DFT results

Crystal & Space group & System & Functional & Remark & CBM depth below vacuum [eV] \\
\hline
ThCr2Si2-type As₂BaRu₂ & - & (101) face, 3.9 Å slab & PBEsol & - & 4.24 \\
CaClCs₂I₃ & Immm & (010) face, 9.1 Å slab & HSE06 & - & 1.52 \\
BaCuPS₄ & I4̄ & (100) face, 16.9 Å slab & HSE06 & - & 2.38 \\
MgO₆Si₂Sn & C2/c & (001) face, 5.1 Å slab & HISS & - & 1.94 \\
CsNaPo & P4/nmm & (100) surface, 13.4 Å film & HSEsol & - & 2.23 \\
rhombohedral BaBiO3 & R-3 & (10-10) surface, 3.6 Å film & r2SCAN & - & 3.80 \\
GeN₂Sr & I4̄2d & (110) face, 6.0 Å slab & TASK & - & 0.82 \\
V2Cr2GaSe8 & Imm2 & (110) surface, 10.1 Å film & HSEsol & doubtful: this k-mesh is coarse for a metal & 4.82 \\
SrS3 & - & (100) film, about 13 Å thick, with Se for the outermost S & sX-LDA & - & 4.08 \\
Cs₂F₆Pt & P3̄m1 & (112̄0) face, 6.2 Å slab & TM & - & 2.73 \\
melilite-type Be₂O₇SiY₂ & - & (100) face, 10.9 Å slab & PBEsol & - & 1.56 \\
GeHgSe & P2₁/m & (100) face, 7.9 Å slab & SCAN+rVV10 & - & 4.12 \\
HfTiSi2O8 & Immm & (010) surface, 9.4 Å film & PBEsol & - & 6.58 \\
CuCdGaS3 & Cm & (010) surface, 3.8 Å film & LDA & - & 3.85 \\
F₆K₂Ni & Fm3̄m & (110) face, 11.4 Å slab & r2SCAN+rVV10 & - & 6.42 \\
CoI2O6 & P21 & (001) surface, 9.3 Å film & PBEsol & - & 4.25 \\